First-principles data

1. Cl<sub>3</sub>O<sub>2</sub>Rb<sub>8</sub> (C2/m, No. 12): r2SCAN+rVV10 volume 39.1 Å³ per atom
2. GaPt<sub>4</sub>V<sub>5</sub> (P4/mmm, No. 123): r2SCAN volume 14.2 Å³ per atom
3. IrOSbY (P4/nmm, No. 129): r2SCAN volume 18.4 Å³ per atom
4. Ga<sub>2</sub>NbTi<sub>3</sub> (P4/mmm, No. 123): r2SCAN volume 16.3 Å³ per atom
5. Cs2CeCl5 (Pnma): r2SCAN+U volume 34.1 Å³ per atom
6. Ac<sub>2</sub>CeTe<sub>6</sub>Tl<sub>3</sub> (C2/m, No. 12): r2SCAN+rVV10 volume 38.7 Å³ per atom
7. HK<sub>3</sub>Po (Pm-3m, No. 221): r2SCAN+rVV10 volume 31.1 Å³ per atom
8. AlInNi<sub>2</sub>Pd<sub>2</sub>Ti<sub>2</sub> (P-4m2, No. 115): r2SCAN volume 14.5 Å³ per atom
9. Ce<sub>5</sub>P<sub>6</sub>Sr (C2/m, No. 12): r2SCAN+rVV10 volume 26.0 Å³ per atom
10. AuCaLuTe<sub>3</sub> (P2<sub>1</sub>/m, No. 11): r2SCAN+rVV10 volume 28.4 Å³ per atom
11. Au<sub>4</sub>InZn (P2<sub>1</sub>/m, No. 11): r2SCAN volume 18.0 Å³ per atom
12. Br<sub>6</sub>MoNa<sub>2</sub> (R-3, No. 148): r2SCAN+U+rVV10 volume 28.7 Å³ per atom